Computed values

- Zn2SiGeAs4 [I-4], neutral Zn vacancy (site 1 of 2), 40-atom host supercell, chemical potentials taken from the elemental phases: r2SCAN meta-GGA (remark: doubtful) formation energy 2.45 eV
- SrSi2 [P4_132], (001) slab, film thickness 9.8 Å: PET-OMAD-S (machine-learned potential) surface energy 0.81 J/m²
- Ga2AlAs2Sb [I-4m2], (100) slab, film thickness 6.3 Å: GGA-PBEsol ionization potential 4.82 eV
- hcp Ge [P63/mmc], (0001) surface, 5.0 Å film: GGA-PBEsol surface energy 0.35 J/m² [observed: Ge (Fd-3m): surface energy 1.06 J/m² ({111} implied)]
- Sb4SeS3I4 [Pm]: PBE+D3(BJ) energy of mixing from SbSeI and SbSI in the Pnma structure 1.837 meV/atom
- Bi4Se3SCl4 [Pm]: DFT-LDA theoretical band gap 1.54 eV
- In2GaSb3 [P3m1], neutral In vacancy (site 1 of 2), supercell size: 24 atoms: r2SCAN meta-GGA density of states within about 0.4 eV of the Fermi level 0.338 states/eV per atom
- RuFe2Ni3 [P4/mmm], (110) slab, film thickness 7.1 Å: GGA-PBE (remark: doubtful: it includes the strain energy of another functional's geometry) surface energy 2.36 J/m²